Simulation summary

ordered CuIn1.5Al0.5 (P-4m2) by r2SCAN, from the Fermi surface => ⟨ωp⟩ 7.87 eV
Fe5AlS8 (F-43m) by r2SCAN, from the Fermi surface => ⟨ωp⟩ 1.30 eV